| Crystal | Symmetry | Case | Theory | Result |
|---|---|---|---|---|
| CuRbF<sub>6</sub> | R-3m, #166 | - | PBEsol | lowest ω<sub>opt</sub>(Γ) (< 0 if imaginary) -45.08 cm^-1 |
| TaWCo9Cu | R3m | - | PBEsol | lowest ω<sub>opt</sub>(Γ) (< 0 if imaginary) 103.2 cm^-1 |
| Ir<sub>3</sub>MoTi<sub>4</sub> | I4/mmm, #139 | - | HSE06 | lowest ω<sub>opt</sub>(Γ) (< 0 if imaginary) 107.4 cm^-1 |
| Cd<sub>3</sub>SbCl<sub>3</sub> | Pm, #6 | - | PBEsol | lowest ω<sub>opt</sub>(Γ) (< 0 if imaginary) 23.00 cm^-1 |
| PtSrO<sub>3</sub> | P6<sub>3</sub>22, #182 | - | r²SCAN+D3(BJ) | lowest ω<sub>opt</sub>(Γ) (< 0 if imaginary) 51.02 cm^-1; relative permittivity ε<sub>r</sub> (electronic contribution, averaged over directions) 4.327; orientationally averaged refractive index in the long-wavelength limit 2.080; refractive index difference n<sub>e</sub> − n<sub>o</sub> 0.581 |
| Bi<sub>2</sub>S<sub>2</sub>Se | Immm, #71 | - | PET-OMat-S (machine-learned potential) | lowest ω<sub>opt</sub>(Γ) (< 0 if imaginary) 30.77 cm^-1 |
| 3R-InCuO<sub>2</sub> | - | [1-100] axis strained uniaxially by -1.5% | PBEsol | lowest ω<sub>opt</sub>(Γ) (< 0 if imaginary) 121.6 cm^-1 |
| CH6BF4N3 | R3m | - | HSE06+D3 | lowest ω<sub>opt</sub>(Γ) (< 0 if imaginary) 71.69 cm^-1 |